Calculations on a neutral Mn vacancy in MnHfF6 [Fm-3m] (32-atom cell) with r²SCAN+rVV10 yield a net spin magnetisation per cell of 13 Bohr magnetons and a maximum local spin moment of 3.860 Bohr magnetons.
Calculations on a Si_Al center in Al2N3Sc [No. 119] (site fraction 1/10) with PBEsol (remark: doubtful) yield a net spin magnetisation per cell of 0.373 Bohr magnetons and a maximum local spin moment of 0.021 Bohr magnetons.
Calculations on an I_Te center in GaS2SbTe [No. 9] (site fraction 1/6) with HSE12 yield a net spin magnetisation per cell of 1 Bohr magnetons and a maximum local spin moment of 0.477 Bohr magnetons.
Calculations on a Ca_Sc center in ordered Rb0.5K0.5ScS2 [No. 187] (site fraction 1/8) with mBEEF (remark: doubtful: the moment doesn't fit the electron count, so bands are partly filled on this k-mesh) yield a net spin magnetisation per cell of 0.502 Bohr magnetons and a maximum local spin moment of 0.044 Bohr magnetons.